DFT results

Formula & Space group & Theory & Remark & Energy of mixing from LaSF and LuSF in the P63/mmc structure [meV/atom] \\
\hline
LaLuS$_{2}$F$_{2}$ & C2/m & r2SCAN+D4 & doubtful: it includes the strain energy of another functional's geometry & 25.01 \\